HoNbB4 [P6/mmm] / DFT (r2SCAN) (remark: 4f moments left out) / total magnetic moment per atom 0.0 μ_B/atom
ZnBeSe2 [I-42d] / hybrid DFT (HSE06) / total magnetic moment per atom 0.0 μ_B/atom
MgZn3Si3As6S [R3] / r²SCANh / total magnetic moment per atom 0.0 μ_B/atom
Ca2Sc4SiS5 [P2/m] / DFT (r2SCAN) / total magnetic moment per atom 0.0 μ_B/atom
LiAuGa [P63/mmc] / DFT-PBEsol / total magnetic moment per atom 0.0 μ_B/atom
NaLa3GeTe3 [Pm-3m] / r²SCAN+rVV10 / total magnetic moment per atom 0.0 μ_B/atom
KY2CuO4 [P-3m1] / r²SCAN+U / total magnetic moment per atom 0.0 μ_B/atom
Ge2O3Se [C2] / r²SCAN+rVV10 / total magnetic moment per atom 0.0 μ_B/atom
CsHgF4 [C2/c] / r²SCAN+rVV10 (remark: the magnetic order is undecided) / total magnetic moment per atom 0.2 μ_B/atom
CoRuSi3 [P-4c2] / DFT (r2SCAN) / total magnetic moment per atom 0.2 μ_B/atom
Ba2Sc2O5 [P4/mmm] / DFT (r2SCAN) / total magnetic moment per atom 0.0 μ_B/atom
La2YWO3N3 [P2_1] / DFT (r2SCAN) / total magnetic moment per atom 0.0 μ_B/atom
Fe2AlSi [Fm-3m] / DFT (r2SCAN) (remark: the magnetic order is undecided) / total magnetic moment per atom 0.1 μ_B/atom
GeSiBr [P6_3/mmc] / DFT (r2SCAN) / total magnetic moment per atom 0.0 μ_B/atom
BeP [Pbca] / r²SCANh / total magnetic moment per atom 0.0 μ_B/atom
Nd9Th [R-3m] / r²SCAN+rVV10 (remark: 4f moments left out) / total magnetic moment per atom 0.0 μ_B/atom
CuZn [P2_13] / DFT (r2SCAN) / total magnetic moment per atom 0.0 μ_B/atom
Sc3AsSe [P21/m] / DFT (r2SCAN) / total magnetic moment per atom 0.0 μ_B/atom
CoGe [P6/mmm] / DFT (r2SCAN) / total magnetic moment per atom 0.0 μ_B/atom
Sc2TaPt9 [P4/mmm] / DFT (r2SCAN) / total magnetic moment per atom 0.0 μ_B/atom
Ga3O4 [P2/m] / DFT (r2SCAN) / total magnetic moment per atom 0.0 μ_B/atom
InGa2Se4 [Cc] / r²SCAN+rVV10 / total magnetic moment per atom 0.0 μ_B/atom
Rb3Ca2Mo2O8(AsO4) [C2/c] / DFT (r2SCAN) / total magnetic moment per atom 0.0 μ_B/atom
SrC6F [P-3m1] / DFT (r2SCAN) / total magnetic moment per atom 0.0 μ_B/atom
Cs2SnCl4 [Fmm2] / r²SCAN+rVV10 / total magnetic moment per atom 0.0 μ_B/atom
Cu2Zn3O5 [I-4m2] / r²SCAN+U / total magnetic moment per atom 0.0 μ_B/atom
NaGaSnP2 [P63mc] / r²SCAN+rVV10 / total magnetic moment per atom 0.0 μ_B/atom
Li5Ag3Mg4Ge4Te16 [P-4] / DFT (r2SCAN) / total magnetic moment per atom 0.0 μ_B/atom
silicon monophosphide [P-3m1] / DFT (r2SCAN) / total magnetic moment per atom 0.0 μ_B/atom
Zr5Ga3 [P6_3/mcm] / DFT (r2SCAN) / total magnetic moment per atom 0.1 μ_B/atom
YRe2Si2 [I4/mmm] / DFT (r2SCAN) / total magnetic moment per atom 0.0 μ_B/atom
In5Ta5O4(CN2)F20 [Cm] / hybrid DFT (HSE06) / total magnetic moment per atom 0.0 μ_B/atom